Calculated properties

* amorphous SiO2 slab with 2.1 –OSiMe3/nm² and 2.1 OH/nm² on its surface, O atom (in C4H8O; bonded to C, and to Si of the surface) of reacted butanal (turned into C5H11O (with CH3 from the slab, on Si)), θ = 0.69 nm⁻²: r²SCAN on r²SCAN+rVV10 geometries (remark: one small patch, and a learned potential made the glass; the surface is metastable, as it has a lower form; other products may be lower) ground-state QTAIM charge of O -1.40 e, Bader charge of O with the core hole (hole charge included) -0.80 e, Bader electron gain ΔN of the adsorbate in response to core ionization (overestimates the transferred charge) 0.34
* a-In-Zn-O (cation ratio In:Zn = 5:1), O atom (neighbours Zn at 2.02 Å (which has 4 O), In at 2.09 Å (6 O), In at 2.21 Å (6 O), In at 2.29 Å (6 O)), quenched, defect-free, sample ID 6, 1 eV broadening applied, energy calibrant: measured ZnO peak: r²SCAN with half a core hole (remark: such values missed their lab check; a learned potential made the glass) leading-edge position of the O K-edge XAS at σ_abs = 0.25 Mb 531.62 eV, center of gravity of the O K-edge absorption from 528 to 548 eV 538.37 eV, X-ray absorption peak energy Ep (O K edge, 1st of 2 peaks) 534.1 eV, O K-edge XAS peak position (peak 2 of 2) 537.9 eV
* alpha-Al2O3, nickel interstitial defect, charge +2, spin 1, about S6 symmetry, nucleus: O with 4 Al at 1.90 to 2.08 Å and 1 Ni at 1.97 Å, 1.97 Å from the atom with the most spin, mean of 6 alike: HSE06 local p-channel spin population (PAW-sphere projection) 0.052 electrons
* reaction Al(iPr-amd)Cl* → AlCl* + iPr-amd* on Al-terminated Ni2Al3(10-11), iPr-amd: N,N'-diisopropylacetamidinate: rev-vdW-DF2 transition-state Al–N bond length for the bond being broken 2.66 angstrom, magnitude of the imaginary vibrational wavenumber at the saddle point, slab kept rigid 116 cm^-1, Q_ads^TS (Bader, net) -1.51 e, ZPVE correction to the forward barrier height 0.02 eV
* fluorinated wurtzite ZnO(10-10) (F coverage 11.9 nm⁻²), surface Zn atom (bonded to F and 2 O, and to Cl of the adsorbate; 1.0 Å below the adsorbate-free surface's top heavy atom) beside reacted SiCl4 (split into Cl3Si (on O) and Cl (on Zn)), θ = 0.75 nm⁻²: r²SCAN ΔSCF on r²SCAN+rVV10 geometries (remark: its lab check passed, but had no case like this; the surface is metastable, as it has a lower form; its calibration, in a metal, may not carry over; other products may be lower) Zn 2p3/2 core-level binding energy (CLBE, from the surface's pre-adsorption vacuum level, aligned to one measured peak) 1028.61 eV
* non-crystalline In–Ga–Zn oxide with [In]:[Ga]:[Zn] = 1:2:1, O atom (bonded to 3 In and 1 Ga; to 2 In and 1 Ga without the defect; 2.92 Å from the defect) at an O vacancy holding two H (charge 0; as two H on metals; the missing O was bonded to 2 In, 1 Ga and 1 Zn; nearest metals Zn at 2.1 Å, In at 2.2 Å, Ga at 2.3 Å, In at 2.4 Å and In at 3.3 Å): r2SCAN (remark: not checked against measurements; a learned potential made the glass; with the core hole its sign may differ) initial-state contribution to the O 1s binding energy shift from the average over O atoms in the defect-free film -0.11 eV, change in the atom's initial-state O 1s binding energy on introducing the defect 0.15 eV
* bare platinum (111) substrate, band of the Mo-Cl stretch of Cl bonded to Mo (one mode per cell) at the reacting site after the step MoO2Cl2 → MoO2Cl* + Cl*, 1.1 nm² per periodic cell: rev-vdW-DF2 (remark: not checked against measurements; the product may have lower forms) infrared intensity I⊥ (per cell, field perpendicular to the surface plane) 18 km/mol
* Si3H8* dissociation to SiH3SiH2* and SiH3* on the Si-terminated NbSi2(10-12) surface at a precoverage of 16.9 Nb nm⁻², slab cell with a surface area of 1.53 nm²: optB88-vdW//rev-vdW-DF2 (remark: the same calculation in rev-vdW-DF2 missed its lab check on clean surfaces' barriers; the surface itself rearranges; the layer rearranges into a lower form than its reference; the layer is metastable; only an estimate, as no saddle converged; a reactant or product has no intact minimum; the clean surface's value is doubtful) change in apparent activation energy relative to the clean surface, both measured from the gas phase -1.26 eV
* AlH(dmap) adsorbed on Ni(111), dmap: 1-dimethylamino-2-propoxide: optB88-vdW//rev-vdW-DF2 (remark: the same calculation in rev-vdW-DF2 missed its lab check; some starts fell apart, so it may be short-lived) E_f [Al(s)/CH4(g)/H2O(g)/NH3(g)/H2(g) references] 2.04 eV
* an N dangling bond (backed by two Si) near the interface of nitrided SiO2 on Si(110), 0.3 Å into the amorphous SiO2 from interface 2, total charge 0, reaction: N-H → bare N + H on a nearby anion: RPBE (remark: one path at one site in one model; not checked against measurements) forward activation energy 2.15 eV
* Mo2C in Pbcn, ζ-Fe2N-type, a shortest and b longest, slip plane (010), shear direction [100], other stresses zero: r2SCAN (remark: past the first instability in r2SCAN) volume strain εV under 17.5% applied shear strain 1.6 %, volume strain εV under 21% applied shear strain 2.3 %, volume strain εV under 24.5% applied shear strain 3.4 %, volume strain εV under 28% applied shear strain 4.8 %
* Zr diffusion along the coincidence interface of Cu(111) with Ti(0001), matched at 4:3 surface cells, rotated by 30°, Ti strained by -0.6% and -0.6%: RPBE (remark: the same calculation in r2SCAN missed its lab check; an idealized interface) segregation energy, E_seg, with respect to the most stable bulk site in Cu (negative for attraction) -0.16 eV